First-principles data

rock-salt BaTe (Fm-3m), +2.4% uniaxial strain along [001], other dimensions held by GGA-PBE => frequency of the lowest Γ-point optical mode (negative values denote imaginary frequencies) 71.10 cm-1, average ε<sub>∞</sub> 5.894, long-wavelength index of refraction (isotropic average) 2.428 [lab value: unstrained BaTe (cubic, Fm-3m): refractive index = 2.44 (at 589 nm, 298 K); unstrained BaTe (rock-salt, Fm-3m): electronic permittivity = 5.66]
BaSrHf2O6 (P4/mmm) by PBE0@PBE => computed E<sub>gap</sub> 6.16 eV
cristobalite-type BAsO4 (I-4) by SevenNet-0+D3(BJ) (machine-learned potential) => formation energy from the elements -1.72 eV per atom
tetragonal SrRu<sub>2</sub>GeO<sub>6</sub> (No. 123), under an applied pressure of 2 GPa by HSEsol => computed E<sub>gap</sub> 0.00 eV
cubic Ti<sub>4</sub>Co<sub>7</sub>Ge<sub>6</sub> (No. 229), under an applied pressure of 2 GPa by GGA-PBEsol => volume per atom 12.6 Å^3/atom
hexagonal Sr<sub>3</sub>Co<sub>8</sub>Al (No. 194) by GGA-PBE => largest atomic spin magnetic moment 1.770 μ_B
SnZnO2 (P4mm), at 0.5 GPa by PBE+D3(BJ) => m<sub>e</sub>* 0.50 m_0
orthorhombic GaB<sub>3</sub>N<sub>2</sub>P<sub>2</sub> (No. 44), +1.6% biaxial (010) strain at constant perpendicular cell length by PBE0 => computed E<sub>gap</sub> 2.91 eV